DFT results

When GaFeCl$_6$ (R3) is calculated with rev-vdW-DF2 (remark: doubtful: the run may have ended in a false, metastable or unconverged electronic or spin state), the lattice parameter along the a axis is 5.923 Å, the c is 16.95 Å, the ρ$_{calc}$ is 3.273 g cm⁻³, the mean distance to the closest neighbouring atom is 2.279 Å and the mean interlayer distance is 5.649 Å.